DFT-r2SCAN gives Cu solute at the Σ13 (31-40)/[0001] symmetrical tilt grain boundary of hcp Ru (substituting for Ru 0.6 Å from the boundary plane, one solute atom per 0.83 nm²) (remark: this method missed its lab check) a segregation energy from a substitutional site in bulk Ru (negative if bound) of -0.72 eV.